{"formula": "SnSi4GeC4", "sg": "Cm", "xc": "DFT (r2SCAN)", "lowest zone-center optical phonon frequency (negative if imaginary) [cm^-1]": 108.8}
{"formula": "FrCs3I4", "sg": "Cmmm", "xc": "DFT (r2SCAN)", "lowest zone-center optical phonon frequency (negative if imaginary) [cm^-1]": 18.02, "orientationally averaged electronic relative permittivity εr,∞": 2.639, "isotropically averaged refractive index n(λ → ∞)": 1.625}
{"formula": "B19 TiAu", "sg": "Pmma", "case": "under biaxial strain of +1% in the (001) plane", "xc": "DFT (r2SCAN)", "lowest zone-center optical phonon frequency (negative if imaginary) [cm^-1]": 70.74}
{"formula": "ZrMnCoGe", "sg": "F-43m", "xc": "SevenNet-0 (machine-learned potential)", "lowest zone-center optical phonon frequency (negative if imaginary) [cm^-1]": 84.61}
{"formula": "spinel CdIn2O4", "sg": "Fd-3m", "case": "-2.4% biaxial strain in the (111) plane", "xc": "DFT (r2SCAN)", "lowest zone-center optical phonon frequency (negative if imaginary) [cm^-1]": 73.85}
{"formula": "Ta2WMo", "sg": "P4mm", "xc": "DFT-PBEsol", "lowest zone-center optical phonon frequency (negative if imaginary) [cm^-1]": 121.3, "ρph(300 K) in the ab plane [uOhm cm]": 4.951, "phonon-limited resistivity along the c axis at room temperature [uOhm cm]": 5.504, "λe-ph": 0.279, "electronic MFP λe (T = 300 K) [nm]": 14.87}
{"formula": "YInSc2Te2", "sg": "P4mm", "case": "+1.6% biaxial strain in the (001) plane", "xc": "DFT (r2SCAN)", "lowest zone-center optical phonon frequency (negative if imaginary) [cm^-1]": 23.19}
{"formula": "Ga5AlP6", "sg": "P3m1", "xc": "DFT-PBEsol", "lowest zone-center optical phonon frequency (negative if imaginary) [cm^-1]": 49.61, "orientationally averaged electronic relative permittivity εr,∞": 10.22, "isotropically averaged refractive index n(λ → ∞)": 3.197, "optical birefringence (extraordinary minus ordinary)": -0.011}
{"formula": "ordered In₀.₂₅Ga₀.₇₅Te₀.₇₅S₀.₂₅", "sg": "P3m1", "case": "under biaxial strain of +2% in the (0001) plane, other dimensions fixed", "xc": "r²SCAN+D3(BJ)", "lowest zone-center optical phonon frequency (negative if imaginary) [cm^-1]": 15.89}
{"formula": "ZrIrAuIn", "sg": "F-43m", "xc": "MACE-MPA-0 (machine-learned potential)", "lowest zone-center optical phonon frequency (negative if imaginary) [cm^-1]": 26.70}
{"formula": "Al₅N₂P₃", "sg": "Imm2", "xc": "DFT-PBEsol", "lowest zone-center optical phonon frequency (negative if imaginary) [cm^-1]": 115.6}
{"formula": "InAl₂P₂Sb", "sg": "Cm", "case": "uniaxially strained by +1.2% along [100]", "xc": "DFT (r2SCAN)", "lowest zone-center optical phonon frequency (negative if imaginary) [cm^-1]": 72.68, "κl,avg (300 K) [W/(m K)]": 22.22, "isotopically pure lattice thermal conductivity κ_pure at room temperature, averaged over x, y and z [W/(m K)]": 22.39}
{"formula": "SrPbCl₄", "sg": "P4/mmm", "xc": "SevenNet-0 (machine-learned potential)", "lowest zone-center optical phonon frequency (negative if imaginary) [cm^-1]": 27.00}
{"formula": "SiO2", "sg": "Cc", "xc": "DFT-PBEsol", "lowest zone-center optical phonon frequency (negative if imaginary) [cm^-1]": 36.24, "orientationally averaged electronic relative permittivity εr,∞": 2.222, "isotropically averaged refractive index n(λ → ∞)": 1.491, "experiment": "refractive index 1.47 (tridymite, at 589 nm, average over directions); SiO2 (phase not stated): electronic permittivity 2.3 (square of refractive index)"}
{"formula": "ScCd3AlO6", "sg": "R3m", "xc": "DFT-PBEsol", "lowest zone-center optical phonon frequency (negative if imaginary) [cm^-1]": 25.78}
{"formula": "Hf2TiSe3Te3", "sg": "P3m1", "xc": "rVV10", "lowest zone-center optical phonon frequency (negative if imaginary) [cm^-1]": 18.06}
{"formula": "AgZn₂GaS₄", "sg": "I-42m", "xc": "DFT-PBEsol", "lowest zone-center optical phonon frequency (negative if imaginary) [cm^-1]": 56.80, "orientationally averaged electronic relative permittivity εr,∞": 6.736, "κl,avg (300 K) [W/(m K)]": 5.983, "lattice thermal conductivity perpendicular to the c axis at room temperature [W/(m K)]": 6.163, "phonon thermal conductivity along the c-axis at room temperature [W/(m K)]": 5.622, "isotopically pure lattice thermal conductivity κ_pure at room temperature, averaged over x, y and z [W/(m K)]": 6.074}
{"formula": "Ba2MgIn3", "sg": "Cm", "case": "+0.75% biaxial strain in the (001) plane", "xc": "DFT-PBEsol", "lowest zone-center optical phonon frequency (negative if imaginary) [cm^-1]": 57.62}
{"formula": "LaPtSbO₆", "sg": "P312", "case": "under biaxial strain of +0.8% in the (0001) plane", "xc": "DFT-PBEsol", "lowest zone-center optical phonon frequency (negative if imaginary) [cm^-1]": 116.1, "orientationally averaged electronic relative permittivity εr,∞": 5.035, "isotropically averaged refractive index n(λ → ∞)": 2.244, "optical birefringence (extraordinary minus ordinary)": -0.256}
{"formula": "AlBN₂", "sg": "Pm", "case": "under biaxial strain of +3.6% in the (100) plane", "xc": "r²SCAN+rVV10", "lowest zone-center optical phonon frequency (negative if imaginary) [cm^-1]": 281.0}
{"formula": "Ni₃N", "sg": "P6₃22", "case": "under biaxial strain of +1.2% in the (10-10) plane", "xc": "PET-OMAD-S (machine-learned potential)", "lowest zone-center optical phonon frequency (negative if imaginary) [cm^-1]": 150.1}
{"formula": "SrMgPO₄F", "sg": "C2/c", "xc": "DFT (r2SCAN)", "lowest zone-center optical phonon frequency (negative if imaginary) [cm^-1]": 54.70, "orientationally averaged electronic relative permittivity εr,∞": 2.608, "isotropically averaged refractive index n(λ → ∞)": 1.615}
{"formula": "wurtzite-kesterite Ag₂ZnSnS₄", "case": "under biaxial strain of +1.5% in the (001) plane", "xc": "DFT (r2SCAN)", "lowest zone-center optical phonon frequency (negative if imaginary) [cm^-1]": 36.16}
{"formula": "CoCu₅", "sg": "P4/mmm", "case": "[001] axis strained by +2.25%, remaining dimensions unchanged", "xc": "DFT-PBEsol", "lowest zone-center optical phonon frequency (negative if imaginary) [cm^-1]": 84.73}